Calculated properties

Crystal	Symmetry	System	Method	Remark	Surface energy [J/m²]
ScWN$_3$(010)	P2$_1$/m, no. 11	slab thickness = 6.9 Å	HSE06 hybrid DFT	-	1.4
RbCrSe2	P-3m1	(11-20) surface, 3.8 Å film	optB86b-vdW+U+SOC	doubtful: it includes the strain energy of another functional's geometry	0.5
CoI2O6	P21	(001) surface, 9.3 Å film	HSE06 hybrid DFT	-	0.4
MnPt$_3$Cu(001)	Cmcm, no. 63	slab thickness = 3.9 Å	HSE06 hybrid DFT	not the ground state; doubtful: it includes the strain energy of another functional's geometry	1.9